Within DFT (r2SCAN), C at the Σ5 symmetric tilt grain boundary on the (210) plane with [001] tilt axis in fcc Cu (preferred interstitial site, areal solute density 1/0.86 nm⁻²) (remark: this method missed its lab check) is found to have a segregation energy from an interstitial site in bulk Cu (negative if bound) of -0.82 eV.
Within DFT (r2SCAN), O at the coincidence-site-lattice (CSL) interface of Cu(111) and trigonal Ta2N(0001) with Ta termination (solute at the most stable interstitial site, one per 0.72 nm², 13:9 coincidence cell, 13.9° rotation, Ta2N strained by -1.2% and -1.2%) (remark: not checked against measurements; an idealized interface, with no sites tried inside the Ta2N) is found to have a segregation energy from an interstitial site in bulk Cu (negative if bound) of -2.54 eV.
Within DFT (r2SCAN), C at the coincidence interface between Cu(111) and bcc Ta(110) (most strongly binding interstitial site, one solute atom every 0.78 nm², supercell of 14:10 surface cells, 10.2° in-plane rotation, 3.1% and -2.7% strain on the Ta side) (remark: not checked against measurements; an idealized interface, with no sites tried inside the Ta) is found to have a segregation energy from an interstitial site in bulk Cu (negative if bound) of -3.35 eV.
the Cu(111)/double-layer graphene coincidence interface containing O (most stable interstitial site, one solute atom per 0.66 nm², matched at 12:13 surface cells, rotated by 16.1°, graphene strained by -1.5% and -1.5%) was studied in r2SCAN+rVV10 (remark: not checked against measurements; an idealized interface, with no sites tried inside the graphene), where its segregation energy from an interstitial site in bulk Cu (negative if bound) equals -1.73 eV.
Within RPBE, C at the Cu/TiN coincidence phase boundary with (111) planes facing each other and Ti-terminated TiN (area per solute 0.66 nm², supercell with 4:3 surface cells, rotation angle 30°, in-plane strains in TiN of -2.4% and -2.4%) (remark: not checked against measurements; an idealized interface, with no sites tried inside the TiN) is found to have a segregation energy from an interstitial site in bulk Cu (negative if bound) (most stable site) of -2.19 eV.
Within RPBE, N at the Cu(111)/β-Si3N4(0001) coincidence interface (area per solute 0.50 nm², supercell with 9:1 surface cells, rotation angle 0°, in-plane strains in Si3N4 of -0.3% and -0.3%) (remark: not checked against measurements; an idealized interface, with no sites tried inside the Si3N4) is found to have a segregation energy from an interstitial site in bulk Cu (negative if bound) (most stable site) of -1.77 eV.
hydrogen at the coincidence-lattice interface between Cu(111) and the Al-terminated (0001) face of wurtzite-structure AlN (area per solute 0.72 nm², supercell with 13:9 surface cells, rotation angle 13.9°, in-plane strains in AlN of -2.2% and -2.2%) was studied in DFT (PBEsol) (remark: not checked against measurements; an idealized interface, with no sites tried inside the AlN), where its segregation energy from an interstitial site in bulk Cu (negative if bound) (most stable site) equals -0.27 eV.
N at the Cu(111)/Ru(0001) coincidence interface (most strongly binding interstitial site, one solute atom every 0.72 nm², supercell of 13:12 surface cells, 16.1° in-plane rotation, -2.7% and -2.7% strain on the Ru side) was studied in DFT (r2SCAN) (remark: not checked against measurements; an idealized interface, with no sites tried inside the Ru), where its segregation energy from an interstitial site in bulk Cu (negative if bound) equals -1.72 eV.